Within r2SCAN, Sc6Pt5Ga in P2/m is found to have a ΔEf of -1.20 eV per atom. monoclinic Au2CoF8 in C2/m was studied in r²SCAN+U+rVV10, where its principal EFG component Vzz at the Co site equals 4.51 ×10²¹ V/m², its Co-site field-gradient asymmetry parameter equals 0.26, its absolute value of the nuclear quadrupole coupling constant of cobalt equals 45.8 MHz and its highest-frequency Co NQR line equals 9.74 MHz. KBe3VF9 in P-6c2 was studied in r²SCAN+U, where its absolute value of the nuclear quadrupole coupling constant of beryllium equals 0.269 MHz, its highest-frequency Be NQR line equals 0.147 MHz, its principal EFG component Vzz at the V site equals 0.149 ×10²¹ V/m², its V-site field-gradient asymmetry parameter equals 0.00, its absolute value of the nuclear quadrupole coupling constant of vanadium equals 0.187 MHz and its highest-frequency V NQR line equals 0.040 MHz. Within r2SCAN, tetragonal MgNi5Sb in P4/mmm is found to have a closest Ni–Sb contact distance of 2.53 Å, a closest Mg–Ni contact distance of 2.54 Å and a NN Ni–Ni separation of 2.54 Å. Within r²SCAN+rVV10 shifted to the HSE06 gap, cubic strontium phosphide (Sr3P2) in Ia-3 is found to have a coefficient of direct absorption for 589 nm light of 0.00 per μm and a photovoltaic efficiency limit of a 0.5 μm film from direct optical transitions of 11.8 %. cubic Ag6MgSr12 in Im-3 was studied in r2SCAN, where its K0 equals 19 GPa. Within r2SCAN, NbNi4Pt in F-43m is found to have a bare plasma frequency ωpl of 3.23 eV, a √⟨v_F²⟩ of 3.10 ×10⁵ m/s, a ρ0λ product of 15.2 ×10⁻¹⁶ Ω m² and a transport spin polarisation of -25 %. triclinic BaCo2O14P4 in P-1 was studied in r²SCAN+U, where its 2p orbital population per O atom (occupied states) equals 5.1 and its barycentre of the filled part of the O 2p band referenced to the valence band edge Ev equals -2.86 eV. Within r2SCAN, orthorhombic Al4AuCoY2 in Amm2 is found to have a 3p orbital population per Al atom (occupied states) of 2.3 and a normalized first moment of the occupied Al 3p projected density of states about EF of -2.91 eV. Within r2SCAN, La6ZnGa in I4/mmm is found to have a 4s orbital population per Ga atom (occupied states) of 1.2, a normalized first moment of the occupied Ga 4s projected density of states about EF of -5.97 eV, a 4p orbital population per Ga atom (occupied states) of 2.1 and a normalized first moment of the occupied Ga 4p projected density of states about EF of -1.45 eV. monoclinic Cl6Cs2LiMn in C2/m was studied in r²SCAN+U+rVV10, where its absolute value of the nuclear quadrupole coupling constant of lithium equals 0.069 MHz, its highest-frequency Li NQR line equals 0.036 MHz, its principal EFG component Vzz at the Mn site equals -4.76 ×10²¹ V/m², its Mn-site field-gradient asymmetry parameter equals 0.02, its absolute value of the nuclear quadrupole coupling constant of manganese equals 38.0 MHz and its highest-frequency Mn NQR line equals 11.4 MHz. Within r²SCAN+rVV10 shifted to the HSE06 gap, triclinic C8H11BO4 in P-1 is found to have a photon energy hν at the 1 per micron onset of direct absorption of 4.52 eV, a computed blueshift of the absorption onset from the bandgap of 0.00 eV, a photon energy hν at the 10 per micron onset of direct absorption of 4.55 eV, a coefficient of direct absorption for 589 nm light of 0.00 per μm and a photovoltaic efficiency limit of a 0.5 μm film from direct optical transitions of 0.0 %. tetragonal BeIn2S4 in I-42m was studied in r2SCAN, where its absolute value of the nuclear quadrupole coupling constant of indium equals 19.7 MHz, its highest-frequency In NQR line equals 3.28 MHz, its principal EFG component Vzz at the S site equals -10.5 ×10²¹ V/m², its S-site field-gradient asymmetry parameter equals 0.46, its absolute value of the nuclear quadrupole coupling constant of sulfur equals 17.6 MHz and its highest-frequency S NQR line equals 9.08 MHz. BiCmO2Cl2 in P4mm was studied in r2SCAN, where its ΔEf equals -2.34 eV per atom. Within r2SCAN, orthorhombic Ag4LaY in Cmmm is found to have a NN Ag–Ag separation of 3.01 Å, a closest Y–Ag contact distance of 3.03 Å and a closest La–Ag contact distance of 3.12 Å. Within r²SCAN+rVV10 shifted to the HSE06 gap, orthorhombic C4N4Te in P212121 is found to have a computed blueshift of the absorption onset from the bandgap of 0.02 eV, a photon energy hν at the 10 per micron onset of direct absorption of 2.98 eV, a coefficient of direct absorption for 589 nm light of 0.00 per μm and a photovoltaic efficiency limit of a 0.5 μm film from direct optical transitions of 16.6 %. tetragonal AuRh2Ta2 in P4/mbm was studied in r2SCAN, where its product of resistivity and electron mean free path along the least favourable axis equals 15.4 ×10⁻¹⁶ Ω m². Within r²SCAN+rVV10, NiAuBi3 in P21/m is found to have a product of resistivity and electron mean free path along the least favourable axis of 22.8 ×10⁻¹⁶ Ω m². Within r2SCAN, rhombohedral AlBa2Mg16 in R3m is found to have a closest Mg–Al contact distance of 2.92 Å, a NN Mg–Mg separation of 3.01 Å, a closest Ba–Al contact distance of 3.63 Å and a closest Ba–Mg contact distance of 3.76 Å. Within r2SCAN, orthorhombic AgMn3Pd4 in Pmmm is found to have a manganese 3d density of states at the Fermi energy per eV per manganese atom of 0.13, a palladium 4d density of states at the Fermi energy per eV per palladium atom of 0.076 and a silver 4d density of states at the Fermi energy per eV per silver atom of 0.038. monoclinic Hg3Te4Tl2 in C2/c was studied in r²SCAN+rVV10, where its ΔEf equals -0.24 eV per atom. Within r2SCAN, tetragonal NbSiY in P4/nmm is found to have an elastic constant C11 of 154 GPa, an elastic constant C12 of 124 GPa, an elastic constant C13 of 55.4 GPa, an elastic constant C33 of 186 GPa, an elastic constant C44 of 71.6 GPa and an elastic constant C66 of 105 GPa. monoclinic Ac2N6NpPu in P21/c was studied in r2SCAN, where its electron effective mass equals 3.50 m_0. triclinic C12H12N4O3 in P-1 was studied in r²SCAN+rVV10, where its K0 equals 17 GPa.